Computed values

Ti₃RuAl₂N₂ (P3m1) | WC | density of states within about 0.2 eV of the Fermi level: 0.657 states/eV per atom
BaSrAgGe (R3m) | PET-MAD-S 1.6 (machine-learned potential) (remark: without LO-TO splitting) | highest zone-center phonon frequency: 170 cm-1
ZnIn₂SnN₄ (Pmm2) | DFT (r2SCAN) | highest zone-centre vibration of the computed cell: 645.6 cm⁻¹
ScVB₄ (P6/mmm) | rev-vdW-DF2 | density of states within about 0.2 eV of the Fermi level: 0.204 states/eV per atom
WTiRh₆ (P6̄m2) | MACE-MPA-0 (machine-learned potential) | shear modulus (Hill average): 120.9 GPa | Young's modulus (Hill average): 318.1 GPa | elastic constant C11: 501.1 GPa | elastic constant C12: 192.2 GPa | elastic constant C13: 185.0 GPa | elastic constant C33: 458.4 GPa
Na2PbI4 (Cmmm) | DFT (LDA) (remark: doubtful) | hole mass (harmonic mean over directions): 0.847 m_e
TaPdNi₂Ge₂ (P4mm) | DFT (PBEsol) | lowest optical phonon at the zone centre (negative if imaginary): 86.41 cm⁻¹
Y₂Sc₂AlN₅ (R3m) | DFT (r2SCAN) | formation energy: -1.81 eV/atom